Computed values

[WC] Ga2AlN2Sb (space group P3m1): theoretical energy gap = 0.00 eV
[PBEsol] tetragonal SrAuLiSi2 (space group #119): frequency of the lowest Γ-point optical mode (negative values denote imaginary frequencies) = 97.61 cm-1, ab-plane electron-phonon resistivity at 300 K = 18.64 micro-ohm cm, ρph(300 K) along c = 12.79 micro-ohm cm, electron-phonon mass enhancement parameter λ = 0.306, electronic mean free path at T = 300 K = 10.02 nm
[PET-OMat-S (machine-learned potential)] Ag2MgGeS2Te2 (space group Fmm2): frequency of the lowest Γ-point optical mode (negative values denote imaginary frequencies) = 26.78 cm-1
[r²SCAN+rVV10] tetragonal Ti4Mo (space group #87): density of states within about 0.2 eV of the Fermi energy = 1.494 states/eV per atom
[r²SCAN+SOC] orthorhombic YRhPt (space group #74): density of states within about 0.2 eV of the Fermi energy = 0.756 states/eV per atom
[PBEsol] hexagonal LaPdSi (space group #187), -2.4% axial strain in the [1-100] direction (remark: without LO-TO splitting): maximum zone-center phonon frequency (no LO-TO splitting) = 322 cm-1
[HSE06] tetragonal CaSr3S4 (space group #123): theoretical direct gap Eg,dir = 3.399 eV
[LDA] rhombohedral RuIr4 (space group #166): density of states within about 0.2 eV of the Fermi energy = 0.887 states/eV per atom
[HSE06] scheelite LuNbO4: theoretical direct gap Eg,dir = 5.576 eV
[r2SCAN] rhombohedral In4Te3 (space group #166): density of states within about 0.2 eV of the Fermi energy = 0.460 states/eV per atom
[PBEsol0+SOC] tetragonal Si5GeSn4 (space group #119): theoretical energy gap = 1.28 eV
[r2SCAN] orthorhombic BaCaSnSb2 (space group #36): density = 4.995 g/cm^3, average nearest-neighbour interatomic distance = 3.104 Å, lattice parameter along the a axis = 4.427 Å, b = 19.03 Å, unit-cell edge length c = 8.519 Å, average of the 4 shortest interatomic distances from the Sn site = 3.196 Å